Calculated properties

mTASK predicts that cupric fluoride [P4₂/mnm] (remark: not the ground state) has a magnetization M of 0.00 Bohr magnetons per atom.
r2SCAN predicts that Co₄MoTi₅ [P4/mmm] (+0.75% (001) biaxial strain) has an electronic DOS in a window of about ±0.2 eV centered on the Fermi energy of 0.980 states/eV per atom, a total energy per atom referenced to zero strain of 1.327 meV/atom and an average in-plane stress (tensile positive) of 2.740 GPa.